Calculated properties

hybrid DFT (HSE06) predicts that O-deficient site (V_O) with added N close to the a-HfO$_{2}$/a-In$_{3}$GaZn$_{2}$O$_{8}$ interface (a-In$_{3}$GaZn$_{2}$O$_{8}$ side of interface 1, d = 2.9 Å) (remark: one site in one model; this method missed its lab check) has an isotropic N-14 hyperfine coupling of the atom with the most spin (charge state +2) of 37.0 MHz.